Q: What does r²SCAN give for As2 Mg1 Ni3 [C2/m]?
A: The Ni 3d electron count per atom (filled states) is 8.9, the centroid of the occupied Ni 3d PDOS (EF = 0) is -2.14 eV, the As 4s electron count per atom (filled states) is 1.7, the centroid of the occupied As 4s PDOS (EF = 0) is -12.29 eV, the As 4p electron count per atom (filled states) is 4.0 and the centroid of the occupied As 4p PDOS (EF = 0) is -4.82 eV.

Task: estimate the r2SCAN+U result for Rb4MnF6 [R-3c].
Answer: opposite-spin valence band edge below the VBM 2.79 eV and CBM offset between the two spin channels 0.17 eV

Task: estimate the r²SCAN result for Fe3 Pd12 W1 [P4/mmm].
Answer: electric field gradient (EFG) Vzz at tungsten nuclei 2.32 ×10²¹ V/m² and EFG asymmetry parameter η at the W site 0.27

Task: estimate the r²SCAN result for C3 O1 Ti4 [R-3m].
Answer: shear modulus μ 162 GPa, Young's modulus 398 GPa, ν 0.23, calculated density 5.00 g/cm^3, incompressibility K 242 GPa and universal anisotropy 0.04

Q: What does r2SCAN+U give for O22 V9 [P21/m]?
A: The C46 is 3.2 GPa.

Task: estimate the r²SCAN result for Ba4 Mg2 Sr3 [C2/m].
Answer: net spin moment 0.0 μ_B/atom

Q: What does r2SCAN+rVV10 shifted to the HSE06 gap give for C14H18BrNO4S [P21]?
A: The direct absorption edge (α = 1 μm⁻¹) is 5.25 eV, the computed energy difference ΔE (absorption onset minus band gap) is 0.02 eV, the direct absorption edge (α = 10 μm⁻¹) is 5.25 eV, the α_dir(589 nm) is 0.00 per μm and the maximum theoretical PV efficiency for a 0.5-micrometer-thick absorber (direct absorption only) is 0.0 %.

Task: estimate the r²SCAN result for alpha-Hg2Te2O7.
Answer: shear modulus μ 35.6 GPa, Young's modulus 93.9 GPa, ν 0.32, calculated density 8.48 g/cm^3, incompressibility K 84.4 GPa and universal anisotropy 1.4

Task: estimate the r2SCAN+rVV10 result for Fr2 P3 [Fmmm].
Answer: hull distance 0.0 meV/atom, calculated density 4.88 g/cm^3 and E_form (SOC) -0.568 eV/atom

Q: What does r2SCAN+rVV10 shifted to the HSE06 gap give for Br6 Er1 Tl3 [C2]?
A: The long-wavelength refractive index is 1.99, the electronic dielectric constant is 3.97, the refractive index at 589 nm is 2.07, the double refraction at long wavelengths is 0.079, the Δn at 589 nm is 0.092 and the Abbe number is 19.

Task: estimate the r²SCAN result for F6 In1 Na2 Rb1 [R3].
Answer: hull distance 51 meV/atom, cohesive energy per atom 3.99 eV/atom and calculated density 3.76 g/cm^3

Task: estimate the r²SCAN result for L12 ZrRh3.
Answer: unscreened plasma energy of the conduction electrons 6.11 eV, lowest bulk plasmon energy 10.02 eV, localised surface plasmon Q factor (−ε1/ε2) for 633 nm light 0.49, solar absorptance at zero transmittance 36 %, visible transmittance T_vis at a film thickness of 10 nm 26 % and average interband ε₂ between 800 and 2500 nm 42

Task: estimate the r²SCAN result for Mn1 Ru2 V5 [I4/mmm].
Answer: incompressibility 145 GPa

Q: What does r²SCAN give for Ba7 Sr2 [P-31m]?
A: The calculated density is 3.17 g/cm^3.

Task: estimate the r²SCAN result for Co2 Ta1 V1 [P4/mmm].
Answer: mean atoms-in-molecules (AIM) basin volume for Ta 14.4 Å³, mean atoms-in-molecules (AIM) basin volume for V 10.5 Å³ and mean atoms-in-molecules (AIM) basin volume for Co 14.2 Å³

Q: What does r²SCAN give for Mg2 Y13 [P-1]?
A: The net spin moment is 0.0 μ_B/atom.

Task: estimate the r²SCAN result for Al1 C2 V3 [P63/mmc].
Answer: shear modulus μ 163 GPa, Young's modulus 388 GPa, ν 0.19, calculated density 5.19 g/cm^3, incompressibility K 211 GPa and universal anisotropy 0.03

Q: What does r²SCAN give for Ge2 In6 Ir1 O8 [Fm-3m]?
A: The shortest Ge–O bond length is 1.80 Å, the shortest In–O bond length is 2.35 Å and the shortest In–Ir bond length is 2.54 Å.

Q: What does r²SCAN give for Ga4 Mn2 Y1 [I4/mmm]?
A: The average Bader charge of Y is 1.56 e, the average Bader charge of Mn is 0.33 e and the average Bader charge of Ga is -0.55 e.

Q: What does r²SCAN give for Ge4 La2 Pt3 V1 [P-4m2] (remark: metallic, and in good metals electrons carry most of the heat)?
A: The B/G ratio is 2.36, the speed of sound (longitudinal) is 4.41 km s⁻¹, the transverse elastic wave velocity vt is 2.30 km s⁻¹, the mean acoustic wave velocity is 2.57 km s⁻¹, the ΘD is 284 K and the amorphous limit of the lattice thermal conductivity is 0.69 W/m·K.

Task: estimate the r²SCAN result for inverse perovskite Tm3InN.
Answer: C11 209 GPa, C12 47.5 GPa and C44 75.3 GPa

Task: estimate the r²SCAN result for Ag1 F1 O9 W3 [Cc].
Answer: mean atoms-in-molecules (AIM) basin volume for Ag 18.0 Å³, mean atoms-in-molecules (AIM) basin volume for W 8.9 Å³, mean atoms-in-molecules (AIM) basin volume for O 14.2 Å³ and mean atoms-in-molecules (AIM) basin volume for F 15.2 Å³

Q: What does r2SCAN shifted to the HSE06 gap give for Ra2SrNpO6 [P21/c]?
A: The long-wavelength refractive index is 1.94, the electronic dielectric constant is 3.76, the refractive index at 589 nm is 1.97, the double refraction at long wavelengths is 0.010, the Δn at 589 nm is 0.011 and the Abbe number is 39.

Q: What does r2SCAN+U give for Mo1 Nb1 O6 Sr2 [P21/c]?
A: The net spin moment is 0.0 μ_B/atom.